Task: estimate the r2SCAN meta-GGA result for YBiO₃ (yttrium bismuth oxide) (R3̄, rhombohedral) (calculated at 300 K).
Answer: 50% thermal conductivity accumulation frequency at 100 nm grain size 57 cm⁻¹ and 90% thermal conductivity accumulation frequency at 100 nm grain size 281 cm⁻¹

Task: estimate the r2SCAN meta-GGA result for Y₆RuO₁₂ (yttrium ruthenium oxide) (R3̄, rhombohedral) (calculated at 300 K).
Answer: 50% thermal conductivity accumulation frequency at 100 nm grain size 71 cm⁻¹ and 90% thermal conductivity accumulation frequency at 100 nm grain size 231 cm⁻¹

Q: What does r2SCAN meta-GGA give for Cr₂S₂Se₂Zn (F4̄3m, cubic) (calculated at 300 K)?
A: The 50% thermal conductivity accumulation frequency at 100 nm grain size is 65 cm⁻¹ and the 90% thermal conductivity accumulation frequency at 100 nm grain size is 136 cm⁻¹.

Task: estimate the r2SCAN meta-GGA result for InNOZn (Pmc2₁, orthorhombic) (calculated at 600 K).
Answer: 50% thermal conductivity accumulation frequency at 100 nm grain size 84 cm⁻¹ and 90% thermal conductivity accumulation frequency at 100 nm grain size 172 cm⁻¹

Task: estimate the r2SCAN+rVV10 result for RbLiLa2Se4 (Cmcm) (at 300 K).
Answer: 50% thermal conductivity accumulation frequency at 100 nm grain size 49 cm⁻¹ and 90% thermal conductivity accumulation frequency at 100 nm grain size 118 cm⁻¹

Q: What does r2SCAN+U give for GaMoO₄ (gallium molybdenum oxide) (I4₁md, tetragonal) (calculated at 300 K)?
A: The 50% thermal conductivity accumulation frequency at 100 nm grain size is 115 cm⁻¹ and the 90% thermal conductivity accumulation frequency at 100 nm grain size is 283 cm⁻¹.

Task: estimate the r2SCAN meta-GGA result for O₃Te (Pnma, orthorhombic) (calculated at 300 K).
Answer: 50% thermal conductivity accumulation frequency at 100 nm grain size 125 cm⁻¹ and 90% thermal conductivity accumulation frequency at 100 nm grain size 220 cm⁻¹

Q: What does r2SCAN+rVV10 give for GeRb₂S₃ (C2/m, monoclinic) (calculated at 300 K)?
A: The 50% thermal conductivity accumulation frequency at 100 nm grain size is 34 cm⁻¹ and the 90% thermal conductivity accumulation frequency at 100 nm grain size is 91 cm⁻¹.

Task: estimate the r2SCAN+U result for BaNiCr₂O₈ (barium nickel chromium oxide) (R3̄, rhombohedral) (calculated at 600 K).
Answer: 50% thermal conductivity accumulation frequency at 100 nm grain size 57 cm⁻¹ and 90% thermal conductivity accumulation frequency at 100 nm grain size 223 cm⁻¹

Task: estimate the r2SCAN meta-GGA result for Zn₃BeSe₄ (zinc beryllium selenide) (I4̄2m, tetragonal) (calculated at 300 K).
Answer: 50% thermal conductivity accumulation frequency at 100 nm grain size 62 cm⁻¹ and 90% thermal conductivity accumulation frequency at 100 nm grain size 141 cm⁻¹

Q: What does r2SCAN meta-GGA give for Sr₂PtTiO₆ (strontium platinum titanium oxide) (P2₁/c, monoclinic) (calculated at 600 K)?
A: The 50% thermal conductivity accumulation frequency at 100 nm grain size is 84 cm⁻¹ and the 90% thermal conductivity accumulation frequency at 100 nm grain size is 321 cm⁻¹.

Q: What does r2SCAN meta-GGA give for zeta-Fe2N-type CV₂ (calculated at 300 K)?
A: The 50% thermal conductivity accumulation frequency at 100 nm grain size is 171 cm⁻¹ and the 90% thermal conductivity accumulation frequency at 100 nm grain size is 274 cm⁻¹.

Q: What does r2SCAN+U give for Mg₁₄ZnNiO₁₆ (magnesium zinc nickel oxide) (P4/mmm, tetragonal) (calculated at 600 K)?
A: The 50% thermal conductivity accumulation frequency at 100 nm grain size is 157 cm⁻¹ and the 90% thermal conductivity accumulation frequency at 100 nm grain size is 440 cm⁻¹.

Q: What does r2SCAN meta-GGA give for MgAl₁₀O₁₆ (magnesium aluminum oxide) (R3m, rhombohedral) (calculated at 600 K)?
A: The 50% thermal conductivity accumulation frequency at 100 nm grain size is 142 cm⁻¹ and the 90% thermal conductivity accumulation frequency at 100 nm grain size is 282 cm⁻¹.

Task: estimate the r2SCAN+U result for suzukiite (BaO₇Si₂V) (calculated at 600 K).
Answer: 50% thermal conductivity accumulation frequency at 100 nm grain size 86 cm⁻¹ and 90% thermal conductivity accumulation frequency at 100 nm grain size 461 cm⁻¹

Task: estimate the r2SCAN meta-GGA result for LaO2 (P-1) (at 300 K).
Answer: 50% thermal conductivity accumulation frequency at 100 nm grain size 69 cm⁻¹ and 90% thermal conductivity accumulation frequency at 100 nm grain size 202 cm⁻¹